Calculated properties

NbTaTi2Si4 (Pmmm), neutral V_{Ta} center, 32-atom supercell by DFT (r2SCAN) => density of states within about 0.4 eV of the Fermi level 0.493 states/eV per atom
WMoSe2Te2 (P-6m2) by PW91 (remark: doubtful: it includes the strain energy of another functional's geometry) => formation energy -0.35 eV per atom